When a Mn atom occupying a W lattice site (Mn_W) in hP12-tungsten diboride (1 in 16) is calculated with HSE06, the density of states N(E) averaged over approximately E_F ± 0.4 eV is 0.219 states/eV per atom. We ran r2SCAN on monoclinic NbCrTe5 [P2_1/m] and found that its density of states N(E) averaged over approximately E_F ± 0.4 eV is 0.258 states/eV per atom, its spin polarization near the Fermi level is 24.85 % and its maximum atom-resolved spin moment is 3.162 Bohr magnetons. When Hf4Ru7Si6 [Im-3m] is calculated with optB86b-vdW, the density of states N(E) averaged over approximately E_F ± 0.4 eV is 0.640 states/eV per atom. When rhombohedral Y4Ir2Pd [R-3m] is calculated with r2SCAN+SOC (remark: doubtful: it includes the strain energy of another functional's geometry), the formation energy is -0.88 eV per atom. We ran r2SCAN+rVV10 on monoclinic Zr5Ni2(001) surface [C2/c] (9.3 Å film) and found that its electron work function is 3.73 eV. We ran PBEsol on monoclinic CuIn3(010) surface [P2_1/m] (3.9 Å film) and found that its surface energy is 0.90 J/m2. We ran HSE06 on tetragonal Fe3Pt2Ni(110) surface [P4/mmm] (11.2 Å film) and found that its electron work function is 4.61 eV. We ran HSE06 on monoclinic Pt3PdCoNiSi6 [Pm] and found that its calculated band gap E_g is 0.00 eV. When a (001) film of Nb2Cu (about 9 Å thick, with Cr for the outermost Nb) is calculated with PBEsol+SOC, the net magnetization is 0.59 μB/atom. We ran r2SCAN on rhombohedral Mg2LaAu4Zn(11-20) surface [R-3m] (11.3 Å film) and found that its surface energy is 0.95 J/m2. When monoclinic Ca2Zr3O8(100) surface [C2/m] (10.5 Å film) is calculated with r2SCAN, the ionisation energy is 4.58 eV. When Al substituting for O in tetragonal BaO2 [I4/mmm] (1 in 32) is calculated with r2SCAN+rVV10, the total magnetization of the cell is 0.926 Bohr magnetons and the maximum atom-resolved spin moment is 0.042 Bohr magnetons. When hexagonal SnSSe [P6_3mc] is calculated with r2SCAN+D3(BJ), the average electron effective mass is 0.35 m_e. When a neutral F monovacancy (V_F) (site 1 of 2) in orthorhombic CsAgF3 [Cmmm] (30-atom cell, from the pure elements) is calculated with r2SCAN, the E_f is 2.18 eV. When B on the Zn site in Zn2SiO4-II (1 in every 12 substituted) is calculated with r2SCAN+D4 (remark: doubtful), the ΔE_sub is 1.71 eV. When trigonal Ba3HfTi2O9 [P-3m1] is calculated with r2SCAN, the calculated largest E_g near the Fermi energy is 2.591 eV and the calculated gap between the highest occupied and lowest unoccupied levels is 2.591 eV.